Simulation summary

compound, symmetry, case, functional, remark, result
ordered Sn0.25Si0.75, #44, -1.6% uniaxial strain along [001], GFN1-xTB (tight binding), -, E_strain 1.854 meV atom⁻¹; tension-positive uniaxial stress -1.528 GPa
ZnTe, -, "+1.6% uniaxial strain along [111], other dimensions held", PBEsol+D3(BJ), -, E_strain 2.054 meV atom⁻¹; tension-positive uniaxial stress 1.566 GPa
SnTiO3, #11, -2.4% biaxial strain in the (010) plane, rVV10, -, E_strain 4.748 meV atom⁻¹; average in-plane stress (tensile positive) -2.240 GPa
InPS3Se, #1, -1.5% uniaxial strain along [001], PBEsol, -, E_strain 0.640 meV atom⁻¹; tension-positive uniaxial stress -0.526 GPa
AlAs, -, -1.5% biaxial strain in the (001) plane, r2SCAN, -, E_strain 3.998 meV atom⁻¹; average in-plane stress (tensile positive) -1.894 GPa
Mg2C3, C2/m, +3% biaxial strain in the (100) plane, r2SCAN, -, E_strain 7.884 meV atom⁻¹; average in-plane stress (tensile positive) 3.662 GPa
WSTe, R3m, -1% biaxial strain in the (0001) plane, rev-vdW-DF2, -, E_strain 3.037 meV atom⁻¹; average in-plane stress (tensile positive) -2.167 GPa
ordered Sc0.25Al0.75N, #38, -2.4% uniaxial strain along [010], PBEsol, -, E_strain 4.674 meV atom⁻¹; tension-positive uniaxial stress -5.544 GPa
NaLiAg2HfS4, P-42m, -1% biaxial strain in the (001) plane, r2SCAN, -, E_strain 1.154 meV atom⁻¹; average in-plane stress (tensile positive) -0.755 GPa
ordered Cs0.5Rb0.5BiS2, #5, +2.4% shear strain between [100] and [010], PBEsol, -, E_strain 0.408 meV atom⁻¹; shearing stress 0.157 GPa
Sr2Ca2SbBiO, #107, -2% uniaxial strain along [001], r2SCAN, -, E_strain 2.805 meV atom⁻¹; tension-positive uniaxial stress -1.636 GPa
BeTe, #136, +2% uniaxial strain along [110], r2SCAN, -, E_strain 1.768 meV atom⁻¹; tension-positive uniaxial stress 1.212 GPa
LaBiAl2O6, R3, +2% biaxial strain in the (0001) plane, LDA, -, E_strain 11.29 meV atom⁻¹; average in-plane stress (tensile positive) 8.246 GPa
alpha-cristobalite SiO2, -, +0.5% biaxial strain in the (001) plane, Tersoff (force field), -, E_strain 0.234 meV atom⁻¹; average in-plane stress (tensile positive) 0.492 GPa
ordered MgS0.25Se0.75, #221, "+1.6% uniaxial strain along [110], other dimensions held", r2SCAN, -, E_strain 2.024 meV atom⁻¹; tension-positive uniaxial stress 2.079 GPa
RbLaIn2Cl6, #146, +1.6% biaxial strain in the (10-10) plane, r2SCAN, -, E_strain 0.174 meV atom⁻¹; average in-plane stress (tensile positive) 0.051 GPa
PdSn2, #225, +3% uniaxial strain along [001], revTPSS, doubtful, E_strain 2.828 meV atom⁻¹
CaMgS2, #123, +2.4% biaxial strain in the (001) plane, PET-MAD-S 1.6 (machine-learned potential), -, E_strain 10.67 meV atom⁻¹; average in-plane stress (tensile positive) 3.256 GPa
ordered Cd0.5Zn0.5S0.75Se0.25, #35, +2.4% uniaxial strain along [010], WC, -, E_strain 2.529 meV atom⁻¹; tension-positive uniaxial stress 1.520 GPa
Sc2ZnSnO6, R3, -2% uniaxial strain along [0001], r2SCAN, -, E_strain 2.754 meV atom⁻¹; tension-positive uniaxial stress -3.777 GPa
ZrTi2SnS8, #10, +0.75% biaxial strain in the (001) plane, r2SCAN+D3(BJ), -, E_strain 1.206 meV atom⁻¹; average in-plane stress (tensile positive) 1.204 GPa
AlN, Fm-3m, -3.6% biaxial strain in the (001) plane, PBEsol, -, E_strain 38.56 meV atom⁻¹; average in-plane stress (tensile positive) -22.44 GPa
S, C2221, -1.5% biaxial strain in the (001) plane, r2SCAN+D3(BJ), -, E_strain 1.040 meV atom⁻¹; average in-plane stress (tensile positive) -0.366 GPa
Lu2C3N6, #167, "+1.6% uniaxial strain along [1-100], other dimensions held", r2SCAN, -, E_strain 1.051 meV atom⁻¹; tension-positive uniaxial stress 1.381 GPa